DFT results

- orthorhombic AgAlO2 (110): r2SCAN meta-GGA (remark: may be polar) surface energy 1.17 J/m²
- NbBr2Cl2 (space group No. 71): r2SCAN+rVV10 crystallographic density Dx 4.03 g/cm³, decomposition energy (negative if stable) -9 meV per atom, cohesion energy 3.79 eV/atom